Within rev-vdW-DF2, an anti-aligned PtSe$_{2}$ bilayer with a lateral offset midway between those of AbC AcB and AbC BaC stacking (at -4% biaxial strain, sites lettered from the bottom, anions in capitals) (remark: not checked against measurements; sensitive to the choice of valence shells) is found to have a stacking energy ΔE$_{stack}$ relative to the AbC AcB registry of 22.22 meV per unit cell and a van der Waals gap (distance between facing atomic planes) of 3.124 Å.

Within DFT-LDA, an antiparallel bilayer of SnS2 midway between AbC AcB and AbC BaC stacking (at +2% biaxial strain, sites lettered from the bottom, anions in capitals) (remark: not checked against measurements) is found to have a stacking energy ΔE$_{stack}$ relative to the AbC AcB registry of 26.38 meV per unit cell and a van der Waals gap (distance between facing atomic planes) of 2.898 Å.